Computed values

r²SCAN predicts that tetragonal Sc5GeS4 in #87 has a computed band gap of 0.00 eV.
HSE predicts that a chemically disordered alloy of LaSc0.25In0.75O3 in #62 has a computed band gap of 4.93 eV.
HSE gives a chemically disordered alloy of Ho0.5Gd1.5Ti2O7 in #227 (remark: The cell didn't keep the structure that is given, since the atoms of one kind of site moved 0.09 Å together, so its values are those of a distorted form; 4f levels left out) a computed band gap of 4.46 eV.
HSE predicts that a chemically disordered alloy of Zn0.114Cd0.886Se in #186 has a computed band gap of 1.65 eV.
HSE predicts that a chemically disordered alloy of Cu3AsS1.5Se2.5 in #121 has a computed band gap of 0.13 eV.
r2SCAN+rVV10 predicts that TaRuTe4 in Pmn21 has a computed band gap of 0.00 eV.
HSE predicts that a random alloy of Sb1.5Y0.5S3 in Pnma has a computed band gap of 2.15 eV.
r2SCAN+rVV10 predicts that rhombohedral MnIn2Se2S2 in #160 has a computed band gap of 0.00 eV.